Simulation summary

Task: estimate the ωB97M-V/SMD//B3LYP-D4 with 12 explicit outer waters plus a DLPNO-CCSD(T) correction found without them result for the aqueous-phase conversion of [Bi(H2O)8]³⁺ to [Bi(SO4)(H2O)6]⁺ by uptake of SO4²⁻ and loss of 2 H2O (ligand, in any protonation state: sulfate) (remark: the same calculation in ωB97M-V/SMD missed its lab check; the method's mean absolute error on like measurements is 2.3 log units).
Answer: log10 of the binding constant at 25 °C 8.7

Task: estimate the ωB97M-V//ωB97X-D3(BJ) result for gaseous MoMe3 (name: trimethylmolybdenum).
Answer: change in the cation's energy on relaxing from the neutral's geometry -0.22 eV